Simulation summary

We ran DFT (PBEsol) on zinc incorporated on the manganese sublattice (ZnMn) in Sr3MnN3 (Cmcm) (1 in 4) (remark: doubtful: the moment doesn't fit the electron count, so bands are partly filled on this k-mesh) and found that its net spin magnetization integrated over the cell is 2.509 Bohr magnetons and its maximum atom-resolved spin moment is 1.224 Bohr magnetons.

When a neutral chlorine vacancy (VCl) (site 1 of 2) in KNa2YCl6 (R3) (30-atom cell) is calculated with AM05, the net spin magnetization integrated over the cell is 1 Bohr magnetons and the maximum atom-resolved spin moment is 0.469 Bohr magnetons.

When lead incorporated on the thallium sublattice (PbTl) (site 1 of 2) in Tl6SBr4 (P4/mnc) (1 in 24) is calculated with DFT-LDA (remark: doubtful), the net spin magnetization integrated over the cell is 0.003 Bohr magnetons and the maximum atom-resolved spin moment is 0.000 Bohr magnetons.

When niobium incorporated on the hafnium sublattice (NbHf) (4-fold site) in HfZrS3Te (P2/m) (1 in 4) is calculated with DFT (PBEsol) (remark: doubtful), the net spin magnetization integrated over the cell is 0.190 Bohr magnetons and the maximum atom-resolved spin moment is 0.165 Bohr magnetons.

When Rh substituting for Se in beta-GaSe (P63/mmc) (1 in 16) is calculated with HSE06+D3(BJ) (remark: doubtful), the net spin magnetization integrated over the cell is 0.500 Bohr magnetons and the maximum atom-resolved spin moment is 0.081 Bohr magnetons.

We ran HSE12s on a neutral tin vacancy (VSn) (next to 6 Ca and 3 Sr) in SrCaSn (P31m) (27-atom cell) (remark: doubtful: a hybrid seldom loses a moment, so this one has probably kept a false state from its start) and found that its net spin magnetization integrated over the cell is 0.000 Bohr magnetons and its maximum atom-resolved spin moment is 0.000 Bohr magnetons.

We ran DFT (r2SCAN) on chlorine incorporated on the oxygen sublattice (ClO) in Sn2CN2O (Pccn) (1 in 8) and found that its net spin magnetization integrated over the cell is 1 Bohr magnetons and its maximum atom-resolved spin moment is 0.071 Bohr magnetons.

When arsenic incorporated on the silicon sublattice (AsSi) in dimagnesium silicate (P-3m1) (1 in 6) is calculated with DFT (PBEsol), the net spin magnetization integrated over the cell is 1 Bohr magnetons and the maximum atom-resolved spin moment is 0.255 Bohr magnetons.